Calculated properties

Formula & Symmetry & Case & Method & Result \\
\hline
W2NbCN2 & Amm2, No. 38 & - & GGA-PBEsol & volume per atom 10.3 Å^3/atom \\
Zr3Pt4As4 & I-42m & on the lattice of Zr3Pt4Sb4 & GGA-PBEsol & single-crystal elastic constant C44 40.62 GPa; Poisson's ratio (Voigt–Reuss–Hill average) 0.296; isotropic aggregate VP 3.590 km/s; polycrystalline transverse sound velocity 1.931 km/s; Debye temperature from elastic constants 226.5 K \\
TiSOCl6 & P-1, No. 2 & at p = 2 GPa & r²SCAN+D3(BJ) & mh* (harmonic average over directions) 2.267 mₑ \\
PdPtBa2Ge4 & Amm2, No. 38 & - & MS-B86bl & density of states within about 0.2 eV of the Fermi energy 0.349 states/eV per atom \\